| crystal | system | method | remark | result |
|---|---|---|---|---|
| amorphous Ga-Zn oxide (Ga:Zn = 5:1) | Zn atom (neighbours O at 2.01, 2.04, 2.05, 2.06 and 2.12 Å; nearest metal Ga at 2.93 Å; 5.01 Å from the defect) at an O vacancy (charge +1; the missing O was bonded to 2 Ga and 1 Zn; nearest metals Ga at 1.8 Å, Zn at 2.0 Å, Ga at 2.7 Å, Ga at 3.2 Å and Ga at 3.7 Å) | DFT-r2SCAN | a learned potential made the glass; this form is never the stable one in HSE06 | Ns↑ − Ns↓ in the atom's PAW sphere 0.003 electrons; p-electron spin moment of the atom within its PAW sphere 0.002 electrons; spin-up minus spin-down d occupation in the atom's PAW sphere 0.001 electrons |
| gallium zinc oxide (amorphous, 2 Ga per 1 Zn) | Zn atom (neighbours O at 1.93, 1.95, 2.08 and 2.10 Å; H at 1.79 Å; nearest metal Zn at 2.94 Å; 1.79 Å from the defect) at interstitial H (charge 0; as H on metal; nearest metals Zn at 1.8 Å, Zn at 1.9 Å, Zn at 2.8 Å, Zn at 3.1 Å and Ga at 3.3 Å) | DFT-r2SCAN | a learned potential made the glass; this form is never the stable one in HSE06 | Ns↑ − Ns↓ in the atom's PAW sphere -0.010 electrons; p-electron spin moment of the atom within its PAW sphere 0.004 electrons; spin-up minus spin-down d occupation in the atom's PAW sphere 0.066 electrons |
| InGaZnO4 (amorphous) | Zn atom (neighbours O at 1.92, 2.07, 2.12 and 2.18 Å; H at 1.97 Å; nearest metal Ga at 3.19 Å; 1.97 Å from the defect) at interstitial H (charge 0; as H on metal; nearest metals Zn at 2.0 Å, Ga at 2.5 Å, Zn at 2.6 Å, Ga at 2.8 Å and Ga at 3.2 Å) | DFT-r2SCAN | a learned potential made the glass; the structure isn't a minimum in HSE06; this form is never the stable one in HSE06 | Ns↑ − Ns↓ in the atom's PAW sphere -0.002 electrons; p-electron spin moment of the atom within its PAW sphere 0.000 electrons; spin-up minus spin-down d occupation in the atom's PAW sphere 0.021 electrons |
| amorphous In-Ga-Zn oxide (In:Ga:Zn = 1:2:1) | In atom (neighbours O at 2.09, 2.11, 2.15, 2.17 and 2.34 Å; nearest metal Ga at 3.04 Å; 4.83 Å from the defect) at an O vacancy holding two H (charge +1; as H2; the missing O was bonded to 1 In, 1 Ga and 1 Zn; nearest metals Ga at 2.0 Å, Zn at 2.0 Å, In at 2.9 Å, Ga at 3.1 Å and Ga at 3.2 Å) | HSE06 on r2SCAN geometries | a learned potential made the glass; this form is never the stable one in HSE06 | Ns↑ − Ns↓ in the atom's PAW sphere 0.004 electrons; p-electron spin moment of the atom within its PAW sphere 0.000 electrons; spin-up minus spin-down d occupation in the atom's PAW sphere 0.000 electrons |
| amorphous 5:1:3 indium-gallium-zinc oxide | O atom (neighbours Ga at 1.90 Å (which has 4 O), Zn at 1.99 Å (4 O), Zn at 2.14 Å (3 O), In at 2.19 Å (5 O); 3.0 Å from the defect) at an O vacancy (charge +1; the missing O was bonded to 2 In and 2 Zn; nearest metals Zn at 2.0 Å, Zn at 2.0 Å, In at 2.5 Å, In at 2.7 Å and Zn at 2.8 Å) | DFT-r2SCAN | a learned potential made the glass; it may ionize in a larger cell; this form is never the stable one in HSE06 | Ns↑ − Ns↓ in the atom's PAW sphere 0.008 electrons; p-electron spin moment of the atom within its PAW sphere 0.036 electrons |
| amorphous 1:3:6 indium-gallium-zinc oxide | Ga atom (neighbours O at 1.86, 1.89 and 1.90 Å; nearest metal Ga at 2.65 Å; 1.73 Å from the defect) at an O vacancy holding one H (charge 0; as H on metal; the missing O was bonded to 1 In, 2 Ga and 1 Zn; nearest metals Ga at 1.7 Å, Ga at 1.9 Å, Zn at 1.9 Å, In at 2.6 Å and Ga at 3.2 Å) | LAK on r2SCAN geometries | a learned potential made the glass; this form is never the stable one in HSE06 | Ns↑ − Ns↓ in the atom's PAW sphere 0.069 electrons; p-electron spin moment of the atom within its PAW sphere 0.071 electrons; spin-up minus spin-down d occupation in the atom's PAW sphere 0.011 electrons |
| Ga2O3 (amorphous) | Ga atom (neighbours O at 1.91, 1.92, 1.94, 2.04 and 2.10 Å; nearest metal Ga at 2.98 Å; 4.47 Å from the defect) at an O vacancy (charge +1; the missing O was bonded to 3 Ga; nearest metals Ga at 1.7 Å, Ga at 2.0 Å, Ga at 2.8 Å, Ga at 3.1 Å and Ga at 3.4 Å) | LAK on r2SCAN geometries | a learned potential made the glass; it may ionize in a larger cell; this form is never the stable one in HSE06 | Ns↑ − Ns↓ in the atom's PAW sphere 0.023 electrons; p-electron spin moment of the atom within its PAW sphere 0.014 electrons; spin-up minus spin-down d occupation in the atom's PAW sphere 0.001 electrons |
| amorphous In-Ga-Zn oxide (In:Ga:Zn = 1:1:2) | In atom (neighbours O at 2.04, 2.12, 2.20 and 2.27 Å; nearest metal Zn at 2.99 Å; 2.3 Å from the defect) with the most spin in its sphere at an O vacancy (charge +1; the missing O was bonded to 1 In and 2 Zn; nearest metals Zn at 2.0 Å, Zn at 2.3 Å, In at 2.3 Å, Ga at 3.3 Å and Ga at 3.5 Å) | LAK on r2SCAN geometries | a learned potential made the glass; it may ionize in a larger cell; this form is never the stable one in HSE06 | Ns↑ − Ns↓ in the atom's PAW sphere 0.076 electrons; p-electron spin moment of the atom within its PAW sphere 0.036 electrons; spin-up minus spin-down d occupation in the atom's PAW sphere 0.004 electrons |
| amorphous 1:3:2 indium-gallium-zinc oxide | Zn atom (neighbours O at 1.92, 2.01, 2.03 and 2.25 Å; H at 1.60 Å; nearest metal Zn at 2.81 Å; 1.6 Å from the defect) at interstitial H (charge 0; as H on metal; nearest metals Zn at 1.6 Å, Ga at 2.5 Å, Zn at 2.8 Å, Ga at 3.0 Å and In at 3.2 Å) | HSE06 on r2SCAN geometries | a learned potential made the glass; the structure isn't a minimum in HSE06; this form is never the stable one in HSE06 | Ns↑ − Ns↓ in the atom's PAW sphere 0.007 electrons; p-electron spin moment of the atom within its PAW sphere 0.016 electrons; spin-up minus spin-down d occupation in the atom's PAW sphere 0.108 electrons |